Calculated properties

Germanium incorporated on the gallium sublattice next to a gallium monovacancy in gallium(III) nitride (GaN) (charge 0, spin 1, about C1 symmetry, nucleus: Ga with 4 N at 1.92 to 1.95 Å, 1.93 Å from the atom with the most spin) was studied in r²SCAN on HSE06 geometries, where its ⁶⁹Ga quadrupole coupling constant equals -11.4 MHz and its Voronoi spin population of the atom equals -0.004 electrons.
Chromium incorporated on the gallium sublattice in β-gallia in C2/m, monoclinic (charge +1, spin 1, on the Ga site with 6 O at a mean 2.00 Å, about Cs symmetry, nucleus: Ga with 6 O at 1.93 to 2.12 Å, 3.14 Å from the atom with the most spin, mean of 2 alike) was studied in PBEsol on HSE06 geometries, where its ⁶⁹Ga quadrupole coupling constant equals 9.83 MHz and its Voronoi spin population of the atom equals 0.003 electrons.
Within HSE06, magnesium incorporated on the zinc sublattice next to an interstitial fluorine atom in indium gallium zinc oxide (InGaZnO4) in P2/m, monoclinic (Ga and Zn ordered in rows, charge 0, spin 1/2, about C1 symmetry, nucleus: Ga with 4 O at 1.81 to 1.86 Å, 1.81 Å from the atom with the most spin) (remark: a lower, rearranged state exists) is found to have a ⁶⁹Ga quadrupole coupling constant of -12.2 MHz, a ηQ of 0.83, a Voronoi spin population of the atom of -0.010 electrons, a PAW-sphere s spin population of the atom of -0.005 electrons, a p-projected spin magnetization within the atom's PAW sphere of -0.009 electrons and an atomic d spin population ρd (PAW sphere) of 0.002 electrons.
Within PBEsol on HSE06 geometries, gallium incorporated on the silicon sublattice next to an interstitial hydrogen atom in low quartz (silicon dioxide) (charge -1, spin 1/2, about C1 symmetry, nucleus: Ga with 3 O at 1.82 to 1.93 Å, part of the defect and with the most spin) (remark: this charge is never the stable one) is found to have a ⁶⁹Ga quadrupole coupling constant of 20.5 MHz and a Voronoi spin population of the atom of 0.511 electrons.
Within HSE06, gallium incorporated on the hafnium sublattice in hafnium zirconate (HfZrO4) in Pc, monoclinic (polar orthorhombic phase, Hf and Zr in alternate (001) planes, charge +1, spin 1, about C1 symmetry, nucleus: Ga with 5 O at 1.90 to 2.04 Å, part of the defect, 2.01 Å from the atom with the most spin) (remark: a lower, rearranged state exists) is found to have a ⁶⁹Ga quadrupole coupling constant of -16.4 MHz, a ηQ of 0.84, a Voronoi spin population of the atom of -0.010 electrons, a PAW-sphere s spin population of the atom of -0.006 electrons, a p-projected spin magnetization within the atom's PAW sphere of -0.010 electrons and an atomic d spin population ρd (PAW sphere) of 0.001 electrons.